Simulation summary

HSE06 on r2SCAN geometries predicts that a Zn atom (bonded to 4 O; 3.58 Å from the defect) at an O vacancy holding two H (charge +2; as one H on metal and a hydroxyl; the missing O was bonded to 2 In and 1 Ga; nearest metals Ga at 1.9 Å, In at 2.0 Å, In at 2.3 Å, Ga at 3.3 Å and Zn at 3.6 Å) in amorphous InGaZnO4 (cooled at 3 K/ps) (remark: such values missed their lab check; a learned potential made the glass) has a ⁶⁷Zn NQCC (C_Q) of 31.3 MHz.
r2SCAN on r2SCAN+rVV10 geometries predicts that an O atom (in C8H19MoN2O; bonded to H and Mo; accepting an H bond from O) of the adsorbed product of the step O-Mo(NtBu)2(NMe2)* + H2O → O-Mo(NtBu)2(OH)* + HNMe2 (earlier: Mo(NtBu)2(NMe2)2 binds at O-H and loses NMe2 as HNMe2) on OH-terminated α-cristobalite SiO2(101) bearing 4.9 single Si–OH groups per square nanometer (coverage 0.61 per nm²) (remark: the product may have lower forms) has an initial-state Bader charge of O (no core hole) of -1.21 e, an O Bader charge (core-hole state, incl. hole charge) of -0.81 e and a ΔN_Bader of the adsorbate (core-hole state minus ground state, overestimates charge transfer) of 0.15.